CsCdTlCl6 (space group P312) by r2SCAN (remark: doubtful) -> harmonic mean of the directional hole effective masses 8.523 m0
MgHgSi2P4 (space group I-4) by LDA -> harmonic mean of the directional hole effective masses 0.373 m0, modulus of rigidity (Hill average) 39.18 GPa, Young's modulus (Voigt–Reuss–Hill average) 102.4 GPa, C11 128.6 GPa, C12 69.38 GPa, C13 71.96 GPa
Si2OSe3 (space group C2/m) by HSE06+D3 -> harmonic mean of the directional hole effective masses 1.794 m0
Cu2MoSe4 (space group I-42m), two-dimensional structure, 2-layer by optPBE-vdW -> harmonic mean of the directional hole effective masses 0.534 m0